Calculated properties

HF-mediated Si–O bond scission in the SiO2 model cluster SiF3-OSi(OH)3 in water, 2 additional explicit water molecules, 1 M etchant, associative mechanism; PBE0-D3(BJ)/SMD//B3LYP-D4 (remark: this method missed its lab check; the change with temperature is unreliable); log10 of the Eyring rate per bond in s⁻¹ (80 °C, 1 mol/L of etchant) 4.4
H3PO4-assisted hydrolysis of the Si–N bond in the silicon nitride cluster model Si(NH2)F2-N(SiH3)2 in aqueous solution, 3 additional explicit water molecules, 1 M etchant, associative mechanism; ωB97M-V/C-PCM//B3LYP-D4 (remark: this method missed its lab check; the change with temperature is unreliable; probably overstates the barrier, as another protonated group would leave first; another of the molecules may react from a side branch more easily; ωB97M-V's Si-N barriers are far below those from measured etch rates); log10 of the Eyring rate per bond in s⁻¹ (80 °C, 1 mol/L of etchant) 4.5; log10 of the Eyring rate per bond in s⁻¹ (160 °C, 1 mol/L of etchant) 5.1
aqueous F⁻-assisted H2O2 oxidation of the Si-Si bond of SiF3-SiH3, a cluster model for silicon, nonconcerted oxidation, 3 additional explicit H₂O, 1 M preformed etchant complex; ωB97M-V/C-PCM//B3LYP-D4 (remark: this method missed its lab check; the change with temperature is unreliable); log10 of the Eyring rate per bond in s⁻¹ (80 °C, 1 mol/L of preassociated etchant) 2.5
the aqueous oxidation of the Si-Ge bond of Si(OH)3-Ge(GeH3)3 (a cluster model of SiGe) by HO2⁻, 3 further explicit waters, etchant at 1 mol/L, multistep oxidation; LC-ωPBE-D3(BJ)/SMD//B3LYP-D4 (remark: this method missed its lab check; the change with temperature is unreliable; a structure keeps a stray imaginary mode; ωB97M-V's barriers for Ge and SiGe are far above those from measured etch rates); log10 of the Eyring rate per bond in s⁻¹ (80 °C, 1 mol/L of etchant) 5.6
HF2⁻-induced rupture of the Si–Si bond in the model silicon cluster SiH3-SiH3 in water, 6 additional explicit water molecules, 1 M etchant, direct pathway without adduct formation; LC-ωPBE-D3(BJ)/SMD//B3LYP-D4 (remark: this method missed its lab check; the change with temperature is unreliable); log10 of the Eyring rate per bond in s⁻¹ (80 °C, 1 mol/L of etchant) -5.0
acidic V–O hydrolysis (cluster: VO(OH)2-OVO(OH)2, model for: V2O5, etchant: aq. H3O⁺), microsolvated by 3 additional H2O, c(etchant) = 1 mol/L, bond hydrolysis; ωB97M-V/C-PCM//B3LYP-D4 (remark: this method missed its lab check; the change with temperature is unreliable; the metal has fewer neighbors than in many solids, so may react far more easily than its film; the metal may hold too few waters; ωB97M-V's barriers on metals are below measured ones; forms with a further bridge, which can be much lower, were left out); log10 of the Eyring rate per bond in s⁻¹ (80 °C, 1 mol/L of etchant) -0.6; log10 of the Eyring rate per bond in s⁻¹ (160 °C, 1 mol/L of etchant) -0.2
cleavage of the Sn–O bond by H2O2 (O–O bond retained) in water for the Sn(OH)-OSnOH cluster model of SnO, with 3 extra explicit water molecules and 1 M etchant, route where the new group first attaches to the metal; PBE0-D3(BJ)/SMD//B3LYP-D4 (remark: this method missed its lab check; the change with temperature is unreliable; the metal has fewer neighbors than in many solids, so may react far more easily than its film; the metal may hold too few waters; ωB97M-V's barriers on metals are below measured ones; forms with a further bridge, which can be much lower, were left out); log10 of the Eyring rate per bond in s⁻¹ (80 °C, 1 mol/L of etchant) 7.3
HF-assisted H2O2 oxidation of the Si–H bond in SiH2(SiH3)-H in water (Si cluster model), nonconcerted oxidation, 3 additional explicit H₂O, 1 M preformed etchant complex; LC-ωPBE-D3(BJ)/SMD//B3LYP-D4 (remark: this method missed its lab check; the change with temperature is unreliable); log10 of the Eyring rate per bond in s⁻¹ (80 °C, 1 mol/L of preassociated etchant) -11.0
the aqueous cleavage of the Si-O bond of Si(OH)2-O in the ring Si(OH)2O(SiH2O)4 (a cluster model of SiO2) by HF2⁻, 3 further explicit waters, etchant at 1 mol/L, associative path; ωB97M-V/C-PCM//B3LYP-D4 (remark: this method missed its lab check; the change with temperature is unreliable; rough, as its top isn't a saddle); log10 of the Eyring rate per bond in s⁻¹ (80 °C, 1 mol/L of etchant) 4.9
oxidation of the Ge–Si bond in the SiGe cluster model Ge(SiH3)(OH)2-SiH3 by H2O2 in aqueous solution, 1 M etchant, +6 explicit H2O, multi-step oxidation; PBE0-D3(BJ)/SMD//B3LYP-D4 (remark: this method missed its lab check; ωB97M-V's barriers for Ge and SiGe are far above those from measured etch rates); log10 of the Eyring rate per bond in s⁻¹ (25 °C, 1 mol/L of etchant) -0.3
splitting of the silicon model compound SiH2(SiH3)-SiH3 at the Si-Si bond by the HF2⁻ anion in water, without additional explicit water molecules, etchant 1 mol L⁻¹, associative route; ωB97M-V/C-PCM//B3LYP-D4 (remark: this method missed its lab check; the change with temperature is unreliable; with so few waters the barrier may be far off); log10 of the Eyring rate per bond in s⁻¹ (80 °C, 1 mol/L of etchant) 0.9
aqueous cleavage of the Si-O bond of Si(OH)2-O in the ring Si(OH)2O(SiH2O)3 (a cluster model of SiO2) by OH⁻ with N(CH3)4⁺, 3 additional explicit water molecules, 1 M preassociated etchant, associative pathway; r2SCAN-D4/SMD//B3LYP-D4 (remark: this method missed its lab check; the change with temperature is unreliable); log10 of the Eyring rate per bond in s⁻¹ (80 °C, 1 mol/L of preassociated etchant) 5.0